We ran PBEsol ΔSCF on r2SCAN+rVV10 geometries on a Ru atom (in O2Ru; bonded to 2 O, and to 2 Si of the surface) of reacted RuO4 (split into O2Ru (on Si) and 2 × O (on Si)) on silicon (100) surface in the 2×1 reconstruction with one fluorine atom bonded to each dimer atom (at a coverage of 0.85/nm²) (remark: its lab check passed, but had no case like this; its calibration, in a metal, may not carry over; other products may be lower; less sure, as electrons probably drifted into a level that the hole pulls down; less sure for a transition metal in a compound) and found that its Ru 3d5/2 BE (vs. E_vac of the adsorbate-free surface, one-point calibration to experiment) is 287.82 eV. We ran r2SCAN + harmonic transition-state theory on Cl migration by the interstitial mechanism in TaSi2 (P6222) (in the fastest direction, within the (001) plane, under 1 bar of Cl2, as if the solution stayed dilute and no compound formed) (remark: not checked against measurements; one saddle of the network is mostly a move of host atoms, with an assumed prefactor) and found that its log10 P (permeability in atoms/m/s, T = 100 °C) is -83.8, its log10 P (permeability in atoms/m/s, T = 400 °C) is -38.7 and its log10 P (permeability in atoms/m/s, T = 800 °C) is -17.7. We ran PBEsol ΔSCF on r2SCAN+rVV10 geometries on a C atom (bonded to 2 H, C and Al; one of 3 alike) of intact adsorbed AlEt3 on dried non-crystalline SiO₂ with strained, surface-exposed Si and free OH at an areal density of 1.4 nm⁻² (at a coverage of 0.69/nm²) (remark: not checked against measurements; one small patch, and a learned potential made the glass; the surface is metastable, as it has a lower form; at best metastable, as a reacted form is lower) and found that its ΔBE(C 1s) vs. C bonded to 2 H, C and Al in AlEt3(g) is -1.17 eV. When a substitutional Mn impurity at the B site (Mn_B) in c-BN (charge 0, spin 2, about D2d symmetry, nucleus: B with 4 N at 1.56 Å, 3.62 Å from the atom with the most spin, mean of 6 alike) is calculated with HSE06 (remark: the ground state is unsure), the nuclear quadrupole coupling constant of ¹¹B is -0.04 MHz and the net spin within the atom's Voronoi cell is 0.000 electrons.